Computed values

[r2SCAN+SOC] NbWSnS6, Se substituting for S (next to 2 Nb and 1 W) in a sheet, 1 in 30: density of states N(E) averaged over approximately EF ± 0.4 eV = 0.286 states/eV per atom
[r²SCAN] AlSiCN (P3m1), Sn substituting for Si, 1 in 18: energy of substitution = 3.3 eV
[HSE] rhombohedral barium thorium antimonide (BaThSb₂) (R-3m), (11-20) surface, 9.2 Å slab: EA = 3.0 eV
[GGA-PBEsol] trigonal magnesium yttrium sulfide (MgY₂S₃) (P-3m1), neutral S vacancy (next to 3 Mg and 3 Y), 24-atom simulation cell, with respect to the elemental phases: formation enthalpy = 4.2 eV
[GGA-PBEsol] CsPb2Cl5 (Immm): harmonic average of the effective mass of holes over crystal directions = 1.688 m_0, G_Hill = 10.26 GPa, aggregate Young's modulus Y (VRH) = 27.06 GPa, νH = 0.319, vL (polycrystal) = 2.785 km s⁻¹
[HSE] tetragonal intermetallic TaVRh₆ (P4/mmm), Ti substitutional on Ta, on 1 of 4 sublattice sites: energy of substitution = -0.2 eV
[GGA-PBEsol] tetragonal SnCs₂Br₂Cl₄ (I4/mmm), Se substitutional on Br, on 1 of 8 sublattice sites: total spin magnetic moment of the cell = 1 μB, max. atomic spin moment ms = 0.483 μB
[r2SCAN+rVV10] rhombohedral CrSb₃SeS₇ (R3m): ΔHf = -0.4 eV/atom
[HSE] hexagonal intermetallic Fe₃Sn (P6₃/mmc): calculated bandgap energy = 0.0 eV
[LDA] Mn3Co2Te6 (R-3) (remark: doubtful: it includes the strain energy of another functional's geometry): ΔHf = 0.0 eV/atom
[GGA-PBEsol] monoclinic barium cerium iodide (BaCeI₄) (C2/c), neutral antisite Ce on the Ba sublattice, 24 atoms per supercell: total spin magnetic moment of the cell = 6.851 μB, max. atomic spin moment ms = 1.312 μB
[PET-OMat-S (machine-learned potential)] HfZr3Ni4Ge4 (Pm): G_Hill = 62.94 GPa, aggregate Young's modulus Y (VRH) = 165.6 GPa, maximum phonon frequency at Γ (simulation cell) = 279.0 1/cm, mixing energy relative to HfNiGe and ZrNiGe in the Pnma structure = -0.074 meV atom⁻¹, νH = 0.315, vL (polycrystal) = 5.193 km s⁻¹
[GGA-PBEsol] triclinic cesium gallium chloride (CsGaCl₃) (P-1) (remark: without LO-TO splitting): top zone-centre optical mode = 364 1/cm
[HSE] intermetallic RhCo₂Pt, thin (100)-oriented layer, ~7 Å thick: WF = 4.5 eV
[LDA] bcc columbium, substitutional Pd dopant, on 1 of 32 sublattice sites (remark: doubtful: it includes the strain energy of another functional's geometry): energy of substitution = -0.8 eV
[r²SCAN] monoclinic HfCu₂S₂Se(001) surface (C2/m), 6.6 Å slab: EA = 3.7 eV